Simulation summary

compound & symmetry & case & functional & result \\
\hline
Bi$_2$FeO$_6$ & P312 & - & r²SCAN+U & site magnetic moment (max.) 3.90 Bohr magnetons; μ$_{0M}$ 0.42 T; unsigned degree of spin polarisation at E$_F$ 41 %; energy gain of the FM state over the most stable alternative spin configuration 10 meV per magnetic atom \\
Sc$_2$OI$_3$ & C2/m & gap: own, wavelength: 193, period: 100, width: 30, height: 150 & r²SCAN+rVV10, with independent particles & refractive index n of the film at 193 nm 1.86; k$_{film}$(193 nm) 1.18 \\